r2SCAN run on SrLaH5(110) (#109) (remark: a learned potential puts a cut that couldn't be used 0.13 J/m² lower) finished: semi-local DFT electron affinity (EA) = 2.49 eV, semilocal ionization energy = 4.12 eV
the study of a defect (r²SCAN, against HSE06's band edges) run on chalcopyrite CuAlTe2, Pd on the Al site finished: defect formation energy at mid-gap under the most favorable growth conditions = 0.82 eV
r²SCAN+rVV10 run on Ir2S7 (#59) finished: formation enthalpy = -0.35 eV/atom
DD-RSH-CAM with spin-orbit coupling run on Mg2GeO4 (Imma) finished: computed energy gap = 6.91 eV [lab value: Mg2GeO4 (spinel, Fd-3m): optical gap = 5.1 eV (film, spectroscopic ellipsometry)]
r2SCAN run on Li2Ta4O11 (#167) finished: density = 7.43 g/cc, decomposition energy (negative if stable) = 31 meV/atom, E_coh = 6.88 eV/atom
r2SCAN run on spinel Co2SiO4(111) finished: γ_surf = 1.50 J m⁻²
r²SCAN+rVV10 run on K2Ag2ZrSe4 (C222) finished: B0 = 27 GPa
r²SCAN+U run on Ca3FeScSi3O12 (#206) finished: largest site-resolved magnetic moment = 4.08 μB, spontaneous magnetization = 0.00 T, lowest energy among non-FM spin configurations, referenced to FM = -4 meV per magnetic atom
r2SCAN run on ZrTa2Al4(112) (#139) finished: γ_surf = 2.19 J m⁻²
r²SCAN+rVV10 run on ordered ZnSnSb0.5As1.5 (#5), neutral Zn-site vacancy finished: change in total cell magnetization due to one vacancy = 0.00 μB
PBEsol run on hexagonal close-packed Ti finished: net spin moment = 0.00 μB/atom
r2SCAN run on BaB2Se6(001) (#64) finished: valence band maximum below the vacuum level = 5.80 eV
r²SCAN+rVV10 run on zincblende CdTe finished: average surface energy γ_avg of the Wulff particle = 0.38 J m⁻², particle flatness (Wulff model) = 1, elongation of the crystal's equilibrium form = 1, sphericity of the equilibrium crystal shape = 0.922, ΔEf (5 nm particle) = -0.410 eV/atom
r²SCAN+U run on Er2NpO6 (#136) finished: density = 8.64 g/cc, decomposition energy (negative if stable) = 4 meV/atom
HSE06 run on LiGeSbTe3 (#8) finished: computed Eg (direct) = 0.40 eV, computed E_gap with SO coupling = 0.12 eV
r2SCAN run on LiFe2P2 (I4/mmm) finished: elongation of the crystal's equilibrium form = 1, particle flatness (Wulff model) = 2.06, average surface energy γ_avg of the Wulff particle = 1.00 J m⁻², ΔEf (5 nm particle) = -0.362 eV/atom
r2SCAN run on PbPt2O4 (P-1), (10-1) surface finished: γ_surf = 1.13 J m⁻²
DD-r²SCANH with spin-orbit coupling run on LaHfSbO6 (#149) finished: excess of the smallest direct bandgap over the fundamental bandgap at the DD-r2SCANH level = 0.02 eV
r²SCAN+rVV10 run on GaPb2Sb(116) (#122) finished: γ_surf = 0.54 J m⁻²
r²SCAN+rVV10 run on rocksalt NdSe(100) finished: electron work function = 2.68 eV
r2SCAN run on MgAg2Au (#139) finished: B0 = 101 GPa
r²SCAN+U run on Fe8TaO4(PO4)7 (#1) finished: shear modulus G = 11 GPa, tensile modulus = 20 GPa
r2SCAN run on CeRhZn2 (#63) finished: density = 8.39 g/cc, decomposition energy (negative if stable) = 7 meV/atom, E_coh = 3.71 eV/atom, electronic density of states at the Fermi level N(EF) = 0.69 per eV per atom
r²SCAN+rVV10, without spin-orbit coupling, over all directions run on Sr2CaTi3O9 (#123) finished: CBM effective mass = 0.68 m₀
the study of doping limits (r²SCAN+rVV10, against HSE06's band edges) run on InSbS3 (#62) finished: n-type doping limit below the CBM = 0.21 eV, p-type doping limit above the VBM = 0.77 eV, minimum of the electron and hole doping limits = 0.21 eV
r2SCAN run on Ca5VO6 (#12) finished: B0 = 125 GPa
r2SCAN run on Zr3GeSi(131) (#65) finished: electron work function = 3.73 eV
the study of a defect (r²SCAN, against HSE06's band edges) run on wolframite-type ScNbO4 (#13), Sn on the Sc site finished: defect formation energy at mid-gap under the most favorable growth conditions = -0.80 eV
r2SCAN run on TbPd2Ge2 (#139) (remark: 4f moments left out) finished: net spin moment = 0.00 μB/atom
r2SCAN run on Th2Cu2Tl (#65) finished: net spin moment = 0.00 μB/atom
r2SCAN run on Pd5TlS(111) (#123) finished: electron work function = 4.82 eV
r²SCAN+rVV10 run on InNb3O9 (P21) finished: shear modulus G = 48 GPa, tensile modulus = 128 GPa